DFT results

According to HSEsol+SOC, red lead in Pbam (+0.5% [100] uniaxial strain) has a computed smallest direct gap of 2.545 eV and a hole mass (harmonic mean over directions) of 0.687 m_e.
At the GGA-PBEsol level, PtGe in P63/mmc (on the lattice of NiGe) (remark: doubtful: two programs disagree under PBEsol) shows a reflectance at 589 nm of 63.86 %, a refractive index at 589 nm of 2.155, an extinction coefficient at 589 nm of 3.728 and a refractive index at 193 nm of 2.078.
According to PET-OMAD-S (machine-learned potential), CdAgCsS2 in P2/c has a bulk modulus of 20 GPa.
According to HSE, spinel zinc gallate (biaxial ε∥ = +0.5%, (001) plane) has a density of 6.103 g/cm³, a mean distance to the nearest neighbour of 1.986 Å, a shortest distance from Zn to its first shell of neighbours of 1.985 Å, a longest distance from Zn to its first shell of neighbours of 1.985 Å and a strain normal to the (001) plane of -0.541 %. In experiments on unstrained ZnGa2O4 (Fd-3m), the density is 6.1544 g/cm³.
At the r2SCAN+D3(BJ) level, BiBr3 in R-3 shows a hole mass (harmonic mean over directions) of 5.203 m_e, a shear modulus (Hill average) of 5.69 GPa, a Young's modulus (Hill average) of 14.54 GPa, an elastic constant C11 of 22.56 GPa and an elastic constant C12 of 9.85 GPa.
According to GGA-PBEsol, Pb2BaCs2Te4 in C2/m has a mean electron mass of 0.25 electron masses.
According to TM, SnHfTe4 in C2/m (remark: doubtful: it includes the strain energy of another functional's geometry) has an energy of formation of -0.48 eV per atom.
At the SG4 level, La2NTeF in C2/m (remark: doubtful: it includes the strain energy of another functional's geometry) shows an energy of formation of -2.26 eV per atom.
According to MACE-MPA-0 (machine-learned potential), Sc2Ge2Se7 in C2/m has a bulk modulus of 39 GPa.
According to rVV10, C6H7FO3 in P1 (at 2 GPa) has a mean electron mass of 2.10 electron masses.
According to HSE, InSbTe2 in Imma has a computed band gap of 0.00 eV.
At the GGA-PBEsol level, cubic perovskite lead metastannate shows a mean electron mass of 0.25 electron masses.
According to LAK, MgNaSb in P4/nmm (ε = +2% along [110], all other strain components zero) has a computed band gap of 1.48 eV.
At the PET-OMat-S (machine-learned potential) level, Ga6NP5 in P3m1 shows a bulk modulus of 81 GPa.
According to vdW-DF-cx, alpha-cristobalite GeO2 in P41212 has a hole mass (harmonic mean over directions) of 2.721 m_e.
According to PET-OMat-S (machine-learned potential), ordered IrI2.5Br0.5 in Cm (remark: doubtful: it includes the strain energy of another functional's geometry) has an energy of formation of -0.31 eV per atom.